DFT results

| Formula | Method | Change in zero-point vibrational energy (ZPVE) upon adsorption [eV] | Total net Bader charge summed over the adsorbate atoms [e] | Work-function difference between the surface with and without the adsorbate, one adsorbate per 1.12 nm² [eV] | Highest adsorbate normal-mode frequency (harmonic approximation) [cm^-1] |
|---|---|---|---|---|---|
| MoOF4 on Mo(110) | rev-vdW-DF2 | -0.01 | -2.01 | 0.43 | 607 |